First-principles data

| formula | case | theory | remark | Ga 2p XPS binding energy shift vs. the mean over Ga atoms in the defect-free film [eV] |
|---|---|---|---|---|
| a-GaZnO (Ga:Zn = 5:1) | Ga atom (neighbours O at 1.84, 1.86, 1.87 and 1.94 Å; nearest metal Ga at 2.97 Å; 2.35 Å from the defect) at interstitial H (charge +1; as a hydroxyl; nearest metals Ga at 2.3 Å, Ga at 2.8 Å, Ga at 2.9 Å, Zn at 2.9 Å and Ga at 3.1 Å) | LAK ΔSCF on r²SCAN geometries | not checked against measurements; a learned potential made the glass; without the cell's charged background, about 0.2 eV higher per unit of positive charge | 0.50 |